First-principles data

1. TiNbCo6 in Fm-3m, neutral H interstitial, 32-atom cell, from the pure elements: HSE06 (remark: doubtful: it includes the strain energy of another functional's geometry) ΔEf -0.32 eV
2. GaAl5P3As3 in Pm, monoclinic, neutral gallium-on-arsenic antisite (Ga_As) (site 3 of 3), 24-atom cell: HSE06 calculated widest gap in the density of states around EF 0.505 eV, calculated HOMO-LUMO gap 0.000 eV
3. Mo6CoPt in P4/mmm, neutral Co vacancy, 32-atom cell: BEEF-vdW electronic density of states near the Fermi level (within about 0.4 eV) 1.003 states/eV per atom, spin polarization near the Fermi level -8.49 %, net spin magnetization integrated over the cell 2.801 μ_B, highest spin moment of any atom 0.942 μ_B
4. CsBH4, (001) film, about 14 Å thick (on the ordered crystal's own axes), with Cl for the outermost H: PBEsol thickness between the outermost atoms 13.60 Å, separation between a replacement atom and the closest atom in the rest of the thin film 1.791 Å